the rubidium potassium gold arsenide Rb2KAu3As2 (#166) was studied in r²SCAN+rVV10 shifted to the HSE06 gap, where its index of refraction at 589 nm for light polarized perpendicular to the c-axis equals 3.80 and its index of refraction along c at a wavelength of 589 nm equals 3.14.
Within r²SCAN+rVV10, the potassium thallium palladium bromide KTlPdBr6 (#5) is found to have an electron effective mass at 17° from the normal to the ab plane of 0.47 m_e, a conduction-band effective mass along b of 0.71 m_e and a conduction-band effective mass at 17° from the a axis of 2.6 m_e.
Within DFT-HSE06, monoclinic samarium(III) molybdate (remark: 4f levels left out) is found to have a calculated minimum direct band gap of 4.81 eV.
the cesium silver bromide CsAgBr2 (#129) was studied in r²SCAN+rVV10, where its B/G ratio equals 3.72, its v_l equals 2.36 km s⁻¹, its shear sound velocity equals 1.05 km s⁻¹, its average elastic wave velocity v_m equals 1.19 km s⁻¹, its Debye temperature equals 108 K and its minimum lattice thermal conductivity κ_min equals 0.23 W/(m·K).
CaPdF6 (R-3m) was studied in DFT-r2SCAN, where its occupation n_4d per Pd atom equals 7.5, its barycentre of the filled part of the Pd 4d band referenced to the valence band edge E_v equals -3.35 eV, its occupation n_2p per F atom equals 5.6 and its barycentre of the filled part of the F 2p band referenced to the valence band edge E_v equals -2.74 eV.
Hf2AgAu (Pmma) was studied in DFT-r2SCAN, where its hafnium 5d density of states at the Fermi energy per eV per hafnium atom equals 0.57, its silver 4d density of states at the Fermi energy per eV per silver atom equals 0.028 and its gold 5d density of states at the Fermi energy per eV per gold atom equals 0.039.
BaSrZn (I4mm) was studied in DFT-r2SCAN, where its ω_p equals 3.21 eV, its Fermi-surface rms average of v_F equals 4.81 ×10⁵ m/s, its figure of merit ρ_0λ equals 24.2 ×10⁻¹⁶ Ω m², its ω_p,min equals 2.94 eV, its highest plasma frequency ω_p in any direction equals 3.34 eV and its product of resistivity and electron mean free path along the most favourable axis equals 21.6 ×10⁻¹⁶ Ω m².
Within DFT-r2SCAN, the Sc-Ni-In compound Sc6Ni2In (#71) is found to have a spectral width of the hyperbolic regime of 0.00 eV and an absorptive part ε_2 of the interband dielectric function averaged from 800 to 2500 nm of 37.